Computed values

r2SCAN meta-GGA run on monoclinic ZrO2 (P21/c, monoclinic), Y_Zr-F_O, q = 0, 3-fold coordinated O site, host O–Zr bond lengths 2.05–2.16 Å (remark: such values missed their lab check, which had only other elements) finished: initial-state Zr 3d core-level binding energy shift relative to the pristine crystal for an atom 2.8 Å from the defect center = 0.18 eV, initial-state Zr 3d core-level binding energy shift relative to the pristine crystal for an atom 3.1 Å from the defect center = 0.21 eV
r2SCAN meta-GGA run on HfZrO4 (Pc), Sr on Hf's site next to Y on Hf's site, polar orthorhombic phase, Hf and Zr in alternate (001) planes, charge -1 (remark: such values missed their lab check, which had only other elements) finished: initial-state Zr 3d core-level binding energy shift relative to the pristine crystal for an atom 3.1 Å from the defect center = -0.47 eV